Computed values

1. amorphous SiO2 bearing 4.1 OH groups per square nanometer, C atom (bonded to 3 H and C; C-C 1.53 Å; one of 2 alike) of intact adsorbed Hf(NEtMe)4, surface coverage 0.69 nm⁻²: r2SCAN on r2SCAN+rVV10 geometries (remark: one small patch, and a learned potential made the glass; the surface is metastable, as it has a lower form; at best metastable, as a reacted form is lower) C Bader charge (ground state) -0.03 e, Bader charge on core-ionised C, counting the hole's positive charge -1.10 e, gain in QTAIM electron population of the adsorbate due to the core hole (exaggerates the charge transfer) 0.06, range of initial-state C 1s core-level shifts among like atoms (max − min) 0.13 eV